{"compound": "C8H6Cl2CuN2", "space_group": "No. 12", "method": "r2SCAN+rVV10", "elastic modulus c46 [GPa]": 3.2}
{"compound": "CuAu6Al", "space_group": "I4/mmm", "method": "r2SCAN", "R at λ = 450 nm [%]": 50, "R at λ = 550 nm [%]": 65, "R at λ = 633 nm [%]": 82, "R at λ = 650 nm [%]": 84}